DFT results

Crystal & Space group & Theory & Remark & Result \\
\hline
TlV2(P2O7)2 & P-1 & r2SCAN+U & - & energy above the convex hull 0.0 meV/atom; ρ 4.10 g/cm3; spin-orbit-corrected formation energy per atom -2.418 eV per atom \\
Al1 C3 Cl5 N1 S2 & P-1 & r2SCAN+rVV10 shifted to the HSE06 gap & - & principal refractive index at 589 nm (46° from b) 1.54; principal refractive index at 589 nm (45° from b) 1.88; 589 nm refractive index for polarization 47° off the c-axis 2.74 \\
diholmium triselenide & Fddd & HSE & 4f levels left out & theoretical min. direct gap 2.00 eV \\
Np2 Pu1 Se6 Tl3 & C2/m & HSE & - & theoretical min. direct gap 1.97 eV \\
Ba2 Pt3 Sn5 & Ibam & r²SCAN & - & V_zz at the Ba nucleus 3.09 ×10²¹ V/m²; Ba-site field-gradient asymmetry parameter 0.33; magnitude of the Ba quadrupole coupling constant 17.7 MHz; maximum barium nuclear quadrupole resonance (NQR) frequency 8.99 MHz \\
Be12 W1 & I4/mmm & r²SCAN & - & elastic modulus c11 420 GPa; elastic modulus c12 -8.8 GPa; elastic modulus c13 40.1 GPa; elastic modulus c33 359 GPa; elastic modulus c44 169 GPa; elastic modulus c66 143 GPa \\
BeB2H6 & Ibam & r2SCAN+rVV10 shifted to the HSE06 gap & - & direct optical absorption onset E_onset at 1 μm⁻¹ 6.58 eV; theoretical optical absorption onset relative to E_g 0.07 eV; direct optical absorption onset E_onset at 10 μm⁻¹ 6.93 eV; linear absorption coefficient (direct transitions, 589 nm) 0.00 per μm; ideal solar cell efficiency for a 0.5 μm thick absorber with direct absorption only 0.0 % \\
Ba2Pd4Si3 & Cmce & r²SCAN & - & reflectivity (450 nm) 45 %; reflectivity (550 nm) 50 %; reflectivity (633 nm) 53 %; reflectivity (650 nm) 52 % \\
As3 Cd2 I1 & C2/c & r2SCAN+rVV10 & - & theoretical min. direct gap 1.49 eV; theoretical E_g (with SOC) 1.11 eV \\
Ag2 Ba1 Hf1 S4 & I222 & r2SCAN+rVV10 & - & energy offset between the first and second valence bands 1.78 eV \\
Co2 Nb4 Pt1 Se12 & C2/m & r2SCAN+rVV10 & - & nearest-neighbour Co–Se distance 2.34 Å; nearest-neighbour Pt–Se distance 2.44 Å; nearest-neighbour Nb–Se distance 2.52 Å \\
Co1 Pt1 Sc2 & Fm-3m & r²SCAN & - & CIE L* 74; CIELAB a* 0.00; CIE b* 9; chroma C* 9 \\
Ba3TaN3Cl2 & P63cm & r²SCAN & - & energy offset between the first and second valence bands 0.02 eV \\
B2 Cu1 Rh5 Sc2 & P4/mbm & r²SCAN & - & product of resistivity and electron mean free path along the least favourable axis 32.8 ×10⁻¹⁶ Ω m² \\
C1 Mg23 Pr6 & Fm-3m & r²SCAN & - & elastic modulus c11 63.0 GPa; elastic modulus c12 31.7 GPa; elastic modulus c44 35.6 GPa \\
B1 Ir2 Sr1 Zn2 & P4/mmm & r²SCAN & - & magnitude of the Zn quadrupole coupling constant 17.3 MHz; maximum zinc nuclear quadrupole resonance (NQR) frequency 5.19 MHz; V_zz at the B nucleus 2.15 ×10²¹ V/m²; B-site field-gradient asymmetry parameter 0.00; magnitude of the B quadrupole coupling constant 2.11 MHz; maximum boron nuclear quadrupole resonance (NQR) frequency 1.06 MHz \\